Crystal & Symmetry & Case & Theory & Remark & Result \\
\hline
Ga vacancy near the interface between Al$_2$O$_3$ and As-terminated In$_{0.5}$Ga$_{0.5}$As(001) & - & 8.3 Å into the In0.5Ga0.5As from interface 1, the upper As-terminated (001) face of In0.5Ga0.5As against Al2O3, at a site bonded to 4 As & TASK & one site in one model; a metastable level in HSE06; not converged with the cell's size; the same calculation in HSE06 missed its lab check & ε(-2/-3) − E$_{VBM}$, In$_{0.5}$Ga$_{0.5}$As 0.46 eV \\
bare tetragonal W$_2$N(001), of the β-Mo$_2$N type & - & ordered monolayer of the thiol C4H10S (R-SH → RS* + ½ H2, R = butyl), 3.64 molecules per nm², 2 per cell & BEEF-vdW on rev-vdW-DF2 geometries & not checked against measurements & bare-substrate work function 4.18 eV \\
reaction Ru(acac)* → Ru(CH3C(O)CHC(CH2)O)* + H* on Al/Ru-terminated RuAl(110) & - & acac: acetylacetonate & rev-vdW-DF2 & this method missed its lab check & intrinsic activation energy of the surface step, from the adsorbed reactant 0.27 eV \\
a-In-Zn-O (cation ratio In:Zn = 2:1) & - & metal with a share of the trapped electrons at an O vacancy holding one H (charge -1; with two electrons trapped on metals) & r²SCAN ΔSCF & not checked against measurements; a learned potential made the glass; most sites may ionize in a larger cell; some sites aren't minima in HSE06; some sites include a lasting rearrangement of the glass; most sites are probably less stable than at charge +1 & dispersion (1 s.d.) of indium 3d core-level shifts among the 32 such sites occupied by indium 0.18 eV; dispersion (1 s.d.) of zinc 2p core-level shifts among the 5 such sites occupied by zinc 0.26 eV \\
a Si dangling bond (backed by three O) with added Cl near the interface of SiO2 on Si(001) (model 2) & - & 2.6 Å into the amorphous SiO2 from interface 1 & HSE06 & one site in one model; its depth differs with its charge; the site was built around H, so may be tight; a lower structure may be missing; not checked against measurements & E$_b$ vs. free Cl atom (E$_F$ = E$_V$ of Si, positive if bound) 4.48 eV \\
regular N site near the Si$_4$O$_5$N$_2$/Si(001) interface & - & 0.6 Å into the Si from interface 1, total charge +1, reaction: H in a bond of the channel → H on the interface's N & r2SCAN & one path at one site in one model; the products have a lower arrangement; only H's modes are counted; not checked against measurements & vibrational zero-point term in the forward activation barrier for ¹H -0.070 eV; ΔE$_{ZPE}$‡ (forward, D) -0.049 eV; zero-point shift of the backward barrier, protium -0.193 eV; zero-point vibrational energy correction to the reverse activation barrier, deuterium isotope -0.136 eV; ZPE correction to ΔE$_{rxn}$ with ordinary hydrogen (protium) 0.123 eV; ZPE correction to ΔE$_{rxn}$ with D in place of H 0.087 eV \\
P substituting for Mo at the coincidence interface of tetragonal MoSi2(110) with TiN(001) & - & one solute atom per 1.06 nm², matched at 6:12 surface cells, rotated by 1.7°, TiN strained by 2.7% and -3.8% & r2SCAN & not checked against measurements; an idealized interface, with no sites tried inside the TiN & E$_{seg}$,FS (substitutional site in bulk MoSi$_2$, solute on the MoSi$_2$ fracture surface, negative if favourable) -5.83 eV \\
beta-Ga$_2$O$_3$ & C2/m, No. 12 & pair made of an O vacancy and a substitutional C impurity at the O site (V$_{O}$–C$_{O}$), on the O site with 3 Ga neighbours at a mean 1.91 Å and the O site with 4 Ga neighbours at a mean 2.01 Å, net spin 1 μB at charge +1 and 0 μB at charge 0, in a metastable form at charge +1 & DD-r²SCAN + one-dimensional multiphonon theory with HSE06 coupling & one charge is never the lowest (negative U); the host also self-traps holes; from an extrapolated curve; such values missed their lab check badly, and real capture can be far faster & direct non-radiative multiphonon capture cross-section for holes at room temperature, defect initially in charge state 0 1.8e-23 cm² \\
bare amorphous Al2O3 & - & P atom (bonded to 3 H, and to Al of the surface) of intact adsorbed PH3, coverage 0.90 per nm² & r²SCAN on r²SCAN+rVV10 geometries & one small patch, and a learned potential made the glass & P Bader charge (ground state) 1.37 e; Bader charge on core-ionised P, counting the hole's positive charge 0.22 e; gain in QTAIM electron population of the adsorbate due to the core hole (exaggerates the charge transfer) 0.18 \\
zinc-blende ZnS & F-43m & Mo on Zn's site & DD-RSH-CAM & - & Mo–S nearest-neighbour bond length for charge +2 2.30 Å; molybdenum displacement from the lattice site in the +2 charge state 0.06 Å; Mo–S nearest-neighbour bond length for charge +1 2.34 Å; molybdenum displacement from the lattice site in the +1 charge state 0.14 Å; Mo–S nearest-neighbour bond length for charge 0 2.40 Å; molybdenum displacement from the lattice site in the 0 charge state 0.01 Å \\
a-Ga-Zn-O (cation ratio Ga:Zn = 5:1) & - & O atom (bonded to 3 Ga; 2.72 Å from the defect) at interstitial H (charge +1; as a hydroxyl; nearest metals Ga at 2.4 Å, Ga at 2.5 Å, Ga at 2.9 Å, Ga at 3.1 Å and Zn at 3.3 Å) & LAK on r²SCAN geometries & such values missed their lab check; a learned potential made the glass & ¹⁷O quadrupole coupling C_Q (eQV_zz/h) 5.42 MHz \\
4H-SiC & - & pair made of a substitutional vanadium impurity at the Si site and a substitutional B impurity at the C site, 4H polytype, charge -1, spin 1/2, on the quasi-cubic site of C and the quasi-cubic site of Si, about Cs symmetry, nucleus: Si with 4 C at 1.85 to 1.89 Å, 3.1 Å from the atom with the most spin, mean of 2 alike & r²SCAN on HSE06 geometries & a mean over unlike nuclei or directions; sensitive to the k-mesh & atomic spin population (Voronoi partitioning) 0.010 electrons \\
wurtzite ZnO & P6$_3$mc, No. 186 & substitutional Sb impurity at the Zn site (Sb$_{Zn}$), charge +1 & HSE06 (partly with r²SCAN force constants) + T-matrix & not checked against measurements; the defect's scattering is probably a little low; a charged defect's resonance can depend on the cell's size & frequency of the lowest phonon-scattering resonance, sharp or broad, determined from scattering phase shifts 1.6 THz \\
reaction Ti(CH3NCH2)(N(CH3)2)3* → Ti(N(CH3)2)3* + CH3NCH2* on Si/Ti-terminated C54-TiSi2(131) (axes a < b < c) & - & - & RPBE//rev-vdW-DF2 & this method puts whole depositions too far uphill & reaction energy with each species adsorbed separately -1.54 eV \\
reaction 3 NiCp(NO)(g) + AlCl3(g) → Ni3Al(s) + 6 C2H2(g) + 3 CO(g) + 3/2 N2(g) + 3 HCl(g) & - & - & rev-vdW-DF2 & this method missed its lab check, putting depositions too far uphill & electronic energy change of the reaction, ΔE 11.49 eV; free energy of reaction, ΔG$_r$, at 200 °C and a partial pressure of 1 bar for each gas 3.33 eV; free energy of reaction, ΔG$_r$, at 300 °C and a partial pressure of 1 bar for each gas 1.83 eV; free energy of reaction, ΔG$_r$, at 400 °C and a partial pressure of 1 bar for each gas 0.32 eV \\
pristine GaN(10-10) after adsorption of 6.1 HBr/nm² & - & removal of one surface atom as GaBr3(g), 0.99 nm² cell & RPBE//r²SCAN+rVV10 & not checked against measurements; an upper bound & energy required for removal at the least strongly held site found, any ligands being taken from the surface 2.35 eV \\
MgO(100) slab, bare before O was replaced by 2 F at 2.8 per nm² & - & recoil ejection of Mg from the surface, kick along the outward normal to the Mg atom, which has 4 Mg-F bonds to the surface and is outermost, 1.41 nm² cell at 0 K, one trajectory after a recoil of 16.22 eV & r²SCAN molecular dynamics & - & Mg kinetic energy perpendicular to the surface at 4.79 fs 15.49 eV; Mg kinetic energy perpendicular to the surface at 9.8 fs 13.13 eV; Mg kinetic energy perpendicular to the surface at 14.41 fs 10.33 eV; Mg kinetic energy perpendicular to the surface at 20.87 fs 6.99 eV; Mg kinetic energy perpendicular to the surface at 28.7 fs 4.94 eV; Mg kinetic energy perpendicular to the surface at 36.25 fs 3.86 eV \\
gaseous SCl3 & - & name: sulfur trichloride & binary-encounter-Bethe (BEB) theory on G0W0 levels//ωB97X-D3(BJ) & not checked against measurements & energy of the electron-impact ionisation cross-section maximum 67 eV \\
S substituting for Si at the coincidence interface of tetragonal MoSi2(110) with Ti(0001) & - & one solute atom per 0.71 nm², matched at 4:9 surface cells, rotated by 0.1°, Ti strained by 2.8% and 2.5% & r2SCAN & not checked against measurements; an idealized interface, with no sites tried inside the Ti; a lower structure may exist; a lower, rearranged form isn't counted; the conductor would break within itself first & free-surface segregation energy from a substitutional site in bulk MoSi$_2$, solute on the Ti fracture surface (negative if bound) -4.12 eV \\
Sb_5 cluster on the clean InP(110) surface & - & lowest form found, unreacted with the surface & r²SCAN+rVV10 & this method missed its lab check; the flat form isn't level & cluster binding energy per atom vs. separated adatoms on the surface (positive = bound) 0.75 eV; E$_{detach}$ (one atom to an isolated adatom) 0.55 eV; average binding energy per atom of the supported cluster, free-atom reference (positive = bound) 2.77 eV; binding energy relative to separate adsorbed clusters of 3 and 2 atoms (positive if bound) 1.40 eV \\
the reactant complex of the gas-phase protolysis WO(OH)2Cl2 + H2O → WO(OH)3Cl + HCl & - & singlet & PBE0-D3(BJ)//ωB97X-D3(BJ) & not checked against measurements & enthalpy relative to the separated reactants at 298 K -47.1 kJ mol⁻¹ \\
amorphous TiSi2O6 & - & one CO2 molecule, at one cell's bottleneck, in a ring of 3 Ti, 5 Si and 8 O atoms, centred 2.22 Å from the nearest atom of the undisturbed glass, closest contact O to O 2.50 Å, at the transition state & r²SCAN+rVV10 & a learned potential made the glass; bonds of the glass change; for the intact gas, which may also react with the glass; counted from a lower form of the glass & highest harmonic vibrational wavenumber of the guest in the rigid glass 2440 cm^-1; guest harm. vib. freq. (2nd highest, glass fixed) 1370 cm^-1; harmonic wavenumber ν̃ of the 3rd highest guest mode in a rigid glass matrix 620 cm^-1; harmonic vibrational frequency of the guest's 4th highest mode with the glass atoms frozen 610 cm^-1; harmonic vibrational frequency of the guest's 5th highest mode with the glass atoms frozen 310 cm^-1; harmonic vibrational frequency of the guest's 6th highest mode with the glass atoms frozen 240 cm^-1 \\
monoclinic ZrO$_2$ & P2$_1$/c, No. 14 & substitutional Tc impurity at the Zr site (Tc$_{Zr}$), charge 0, spin 3/2, about C1 symmetry, nucleus: Zr with 7 O at 2.05 to 2.26 Å, 3.19 Å from the atom with the most spin & DD-PBE0 on HSE06 geometries & hardly checked against measurements for such a metal; the isotropic part is numerically unsure by about 3 MHz; the isotropic part lacks core polarization & ⁹¹Zr isotropic hyperfine coupling constant -6.75 MHz \\
bare TiO$_2$(110) in the rutile structure & - & ordered monolayer of the thiol C7H8S (R-SH → RS* + H*, R = benzyl, H* on a surface anion), 2.61 molecules per nm², 1 per cell & rev-vdW-DF2 & not checked against measurements; sensitive to the slab's thickness & energy change per molecule on reaction of the gas with the uncoated surface (negative if energy is released) -1.14 eV; SAM formation energy per area vs the unfunctionalized surface and gas-phase precursor (favorable when negative) -3.0 eV/nm² \\
gas-phase ion-pair formation e⁻ + TaCl3(OEt) → TaCl3⁻ + OEt⁺ (rearranged) + e⁻ & - & - & CCSD(T)//ωB97X-D3(BJ) & not checked against measurements; a ground state's spin is unsure & minimum energy thermochemically required for the reaction at 0 K 9.56 eV \\
hydroxylated m-HfO$_2$(-111) with terminal and bridging OH coverages of 2.3 and 2.3 nm⁻² & - & I atom (bonded to Ti) of intact adsorbed TiI4, coverage 0.76 per nm² & HSE06 ΔSCF on r²SCAN+rVV10 geometries & its lab check passed, but had no case like this; a bond of the surface opens & I 3d5/2 core-level binding energy (CLBE, from the surface's pre-adsorption vacuum level, aligned to one measured peak) 624.65 eV \\
Ti$_5$Si$_3$ & P6$_3$/mcm, No. 193 & vacancy-assisted Fe migration, on Ti's site, paired with a vacancy of Ti & r2SCAN & not checked against measurements; a lower path may be missing; activation energies built on it missed their lab check & energy barrier for migration parallel to [001] 2.71 eV; upper limit on the migration energy for diffusion in all three dimensions 3.30 eV; highest saddle-point energy for solute jumps, relative to the most stable solute–vacancy pair 2.52 eV \\
interstitial-type H defect near the boundary of non-crystalline Al$_2$O$_3$ on non-crystalline SiO$_2$ & - & 4.7 Å into the amorphous SiO2 from interface 1, bonded to 1 O at charge +1, bonded to 1 Si at charge -1 & HISS & one site in one model; includes a wider rearrangement of the stack; the H stays a proton, with its electrons on the stack's own atoms; not converged with the cell's size; the same calculation in HSE06 missed its lab check & effective electron correlation energy, U_eff, of the defect in charge state 0 -1.27 eV \\
one Mn atom filling a monovacancy 0.7 Å beneath the Mo(111) surface & - & - & BEEF-vdW on rescaled rev-vdW-DF2 geometries & the same calculation in rev-vdW-DF2 missed its lab check on pure metals & Mn-for-Mo replacement energy relative to a single Mn atom in vacuum and solid Mo -3.20 eV; energy of the impurity at this site relative to the same kind of site 5.2 Å deep (negative means more stable here) -0.46 eV \\
amorphous In-Ga-Zn oxide (In:Ga:Zn = 4:1:1) & - & mean spectrum of 8 random O atoms, defect-free, quenched sample 7, 1 eV broadening, energy scale calibrated to ZnO's measured peak & LAK with a full core hole on r²SCAN geometries & not checked against measurements; a learned potential made the glass & O K-edge absorption intensity at the top of peak 1 of 2 (as a cross section) 0.90 Mb; maximum cross-section σ$_{max}$ of O K-edge absorption peak 2 of 2 0.69 Mb \\
a-In–Ga–Zn–O with cation ratio In:Ga:Zn = 3:1:1 & - & O atom (bonded to 3 In and 1 Zn; 3.00 Å from the defect) at an O vacancy holding one H (charge -1; as H on metal; the missing O was bonded to 2 In and 1 Ga; nearest metals In at 2.0 Å, Ga at 2.2 Å, In at 2.3 Å, In at 3.4 Å and Ga at 3.6 Å) & HSE06 on r²SCAN geometries & such values missed their lab check; a learned potential made the glass; metals trap two of the electrons, and in HSE06 such forms are almost never as stable as charge +1; the sign means little, as η is near 1 & ¹⁷O quadrupole coupling C_Q (eQV_zz/h) -3.91 MHz \\
zincblende GaSb & F-43m, No. 216 & substitutional Cd impurity at the Ga site (Cd$_{Ga}$) & r²SCAN+rVV10 & - & Cd–Sb nearest-neighbour bond length for charge -1 2.72 Å; cadmium displacement from the lattice site in the -1 charge state 0.01 Å \\